With r2SCAN, we obtain for Ga-1212 (Sr$_2$YCu$_2$GaO$_7$) a VB1–VB2 splitting in the spin channel of the VBM of 0.00 eV.